Crystal & Space group & System & Functional & Remark & Result \\
\hline
MoSeTe & P6$_3$mc & isolated sheet, 1L & r2SCAN+D3(BJ) & doubtful & ionisation energy 4.93 eV \\
Mg$_2$Pd$_3$Cu$_3$ & Pmmm & $\mathrm{Ag_{Cu}}$ center (next to 4 Cu, 4 Mg and 4 Pd), sublattice concentration 1/12 & DFT-HSE06 & doubtful: it includes the strain energy of another functional's geometry & energy of substitution -0.06 eV \\
Pd$_4$Zn$_2$GaSn & P4/mmm & $\mathrm{v_{Pd}}^{0}$ center, periodic cell with 32 atoms & r2SCAN+SOC & - & average DOS within approximately ±0.4 eV of the Fermi level 0.346 states/eV per atom \\
Y$_2$CuSe(100) slab & Cmcm & 7.7 Å slab & DFT-PBEsol & - & average DOS within approximately ±0.2 eV of the Fermi level 0.970 states/eV per atom \\
In$_2$PBi & I-42d & $\mathrm{As_{Bi}}$ center, sublattice concentration 1/8 & r2SCAN+D3(BJ)-ATM & - & energy of substitution -0.53 eV \\
LaZnAs2 & P4/nmm & (100) surface, 6.1 Å film & rev-vdW-DF2 & doubtful: it includes the strain energy of another functional's geometry & surface energy σ 0.84 J/m² \\
TiPdSi & P-62m & - & r2SCAN+SOC & - & cell volume per atom 14.8 Å^3/atom \\
Ta$_4$NbIr$_5$ & P4/mmm & - & PET-OMat-S (machine-learned potential) & - & second-order elastic constant C$_{44}$ 117.1 GPa; polycrystalline Poisson's ratio ν (Hill average) 0.332; longitudinal acoustic velocity (polycrystalline average) 4.598 km s⁻¹; speed of sound (shear waves, polycrystal) 2.307 km s⁻¹; Debye temperature (elastic) 304.8 K \\
Y$_5$AuSe$_4$ & I4/m & $\mathrm{La_{Y}}$ center (next to 2 Au and 4 Se), sublattice concentration 1/20 & vdW-DF2 & - & average DOS within approximately ±0.4 eV of the Fermi level 0.565 states/eV per atom \\
AuCu2Sn3 & R-3c & neutral Cu vacancy, 24-atom cell & DFT-r2SCAN & - & average DOS within approximately ±0.4 eV of the Fermi level 0.339 states/eV per atom \\
M-carbon (C) & - & $\mathrm{Li_{i}}^{0}$ center, periodic cell with 32 atoms & DFT-PBEsol & - & M$_{tot}$ per cell 0.997 μ_B; largest on-site spin moment 0.151 μ_B \\
In6Al2N5P3 & Cm & neutral In vacancy (site 6 of 6), 32-atom cell, from the pure elements & DFT-PBEsol & - & formation enthalpy 5.35 eV \\